Calculated properties

1. Al2CoFe (No. 225), under an applied pressure of 15 GPa: LDA volume 10.4 Å³/atom
2. GeSi5Sn2 (No. 156): PET-OMat-S (machine-learned potential) volume 24.4 Å³/atom
3. Fe6GeLa3Si2 (No. 12): r2SCAN+rVV10 volume 18.8 Å³/atom
4. KBr2 (C2/m): BLYP (remark: doubtful) volume 46.3 Å³/atom